Interstitial Pd in 1T-hafnium disulfide was studied in HSE06 (remark: a lower state may be missing; a further charge may be stable; this method missed its lab check), where its highest stable charge equals 2 e and its lowest stable charge equals 0.00 e.
Within DD-RSH-CAM, interstitial Cr in B-niobium(V) oxide (remark: a lower state may be missing; a further charge may be stable; this method missed its lab check) is found to have a highest stable charge of 5 e and a lowest stable charge of 0.00 e.